Computed values

Formula; Space group; Method; DOS within ~0.2 eV of EF [states/eV per atom]; Average electron speed at the Fermi level [10⁵ m/s]
Pt (platinum); I4/mmm; WC; 1.128; 6.553